Simulation summary

## Si: silicon with 1 B added and 4 Si removed, in charge state −2, structure aeebd2
PBEsol results
E − E_initial: -0.72 eV